Calculated properties

When a H–La defect pair (H_i–La_Zr) in monoclinic ZrO2 (charge -2, C1 symmetry) is calculated with PBEsol at r2SCAN's lattice, the average H–Zr bond length (2 bonds of the defect H, 72-site supercell, single k-point) is 2.101 Å.